PtTiS2Se2 (C2/m)
functional: rVV10
lowest optical phonon at the zone centre (negative if imaginary): -166.6 cm⁻¹

BaIn2Sb (P4mm)
functional: r²SCAN
volume: 34.0 Å³ per atom

Zn4TiZr (F-43m), +1.5% biaxial strain parallel to (001)
functional: GGA-PBEsol
magnetic moment: 0.33 μB per atom

Mo3TiSi2C6 (P3m1), ε_[0001] = -0.75%, uniaxial
functional: HSE
volume: 11.8 Å³ per atom

Cd5STeSe3 (P1)
functional: HSE
mean distance from Se to its 4 nearest neighbours: 2.666 Å

Ni2ZrMg (P4/mmm)
functional: r²SCAN
resistivity times mean free path, ρλ (in the basal plane): 9.508 10⁻¹⁶ Ω m²
resistivity times mean free path, ρλ (along c): 7.805 10⁻¹⁶ Ω m²

Cr2FeS4 (C2/m), -2.4% biaxial strain parallel to (001)
functional: SevenNet-0 (machine-learned potential)
energy relative to the unstrained cell: 5.224 meV/atom
mean in-plane stress, positive in tension: -2.768 GPa

AsSCl (P21/m)
functional: vdW-DF3-opt1
hole mass (harmonic mean over directions): 1.224 m_e

GaTaO4 (Cmmm), +2% uniaxial strain along [100]
functional: r²SCAN
volume: 11.1 Å³ per atom

Y2Rh2PbSi (Imma)
functional: SCAN+rVV10
remark: doubtful: it includes the strain energy of another functional's geometry
energy of mixing from YRhSi and YRhPb in the P4/nmm structure: 54.04 meV/atom

HfMgK2Te4 (I-42m)
functional: PET-OMAD-S (machine-learned potential)
remark: without LO-TO splitting
highest zone-center phonon: 251 cm⁻¹

NbMo5 (Cmmm)
functional: LDA
density of states within about 0.2 eV of the Fermi level: 0.545 states/eV per atom